Computed values

GaSBr, freestanding sheet, biaxial strain ε_∥ = +0.5%
functional: GGA-PBEsol
remark: doubtful
lowest Γ-point phonon frequency excluding acoustic modes (imaginary reported as negative): 27.30 1/cm

intermetallic CrFeHgZn (space group No. 99)
functional: SevenNet-0 (machine-learned potential)
remark: not the ground state
C44: 47.87 GPa
Poisson's ratio (Voigt–Reuss–Hill average): 0.377

L10 NiFe (space group P4/mmm), +1.5% biaxial strain in the (100) plane
functional: GGA-PBE
mean density of states in a window of roughly ±0.2 eV centred on E_F: 0.636 states/eV per atom
average electron speed at the Fermi level: 4.643 10⁵ m/s
degree of spin polarisation around E_F: -32.85 %
max. atomic spin moment m_s: 2.571 μ_B
experimental value: unstrained Fe0.5Ni0.5 (alloy, Fm-3m): ordered moment 2.54 μB (single crystal, for Fe, 300 K, disordered, neutron scattering)

rhenium molybdenum selenide ReMoSe4 (space group No. 51), under an applied pressure of 2 GPa
functional: optB88-vdW
computed band-gap energy: 0.00 eV

Cd2MnO4 (space group Fmmm), at 5 GPa
functional: DFT-LDA
max. atomic spin moment m_s: 2.567 μ_B

lanthanum niobium oxide La3NbO7 (space group No. 63), -1.5% uniaxial strain parallel to [100]
functional: GGA-PBE
harmonic mean of the directional hole effective masses: 2.372 m_e
elastic strain energy: 1.827 meV/atom
uniaxial stress σ (positive in tension): -2.449 GPa

NbMoCN (space group No. 156), +2.4% equibiaxial strain in (0001)
functional: GGA-PBE
lattice constant a: 3.004 Å
unit-cell parameter c: 5.719 Å
theoretical density: 7.984 g/cm^3
average nearest-neighbor distance: 2.224 Å
shortest bond length from Mo to its first coordination sphere: 2.203 Å
distance from molybdenum to the furthest atom in its first coordination sphere: 2.263 Å

Bi8Se3P (space group No. 156)
functional: PBE+D3(BJ)
atomic volume: 29.1 Å3/atom

barium strontium zirconium oxide BaSrZr2O6 (space group No. 25), +1.5% equibiaxial strain in (001)
functional: r²SCAN
CBM effective mass: 0.54 m_e

lead diphosphate (Pb2P2O7) (space group No. 14), +4.5% (001) biaxial strain, out-of-plane dimension fixed
functional: MACE-MPA-0 (machine-learned potential)
elastic strain energy: 10.07 meV/atom
mean in-plane normal stress in the tension-positive convention: 1.801 GPa

thallium tin fluoride TlSnF3 (space group No. 221), under an applied pressure of 3 GPa
functional: GGA-PBE
computed lowest direct band-gap energy E_dir: 1.557 eV

SnSi4C2Ge3 (space group No. 8), -2% uniaxial strain parallel to [001]
functional: PET-OMat-S (machine-learned potential)
elastic strain energy: 4.241 meV/atom
uniaxial stress σ (positive in tension): -3.917 GPa

strontium scandium niobium oxide SrSc2NbO6 (space group No. 155), at the lattice parameters of SrSc2TiO6
functional: GGA-PBE
average nearest-neighbor distance: 2.008 Å
mean Nb-site bond distance (CN = 3): 1.933 Å

ZnCdMg4O6 (space group Cm)
functional: GGA-PBE
mean Mg-site bond distance (CN = 4): 2.025 Å

CsAgO (space group I4/mmm)
functional: PBE+D4
remark: doubtful
harmonic mean of the directional hole effective masses: 2.736 m_e

intermetallic Ag3In (space group No. 8)
functional: LAK
computed band-gap energy: 0.00 eV